Compound, Method, Remark, Relative stability of substitutional Sc (energy above the lowest-energy Sc state there) [eV], Energy of the Sc_Ru–V_Ru pair relative to the most stable Sc state there [eV]
Sc diffusion along the (11-21)[1-100] symmetric tilt grain boundary in hcp Ru, r²SCAN, this method missed its lab check, 0.00, 1.35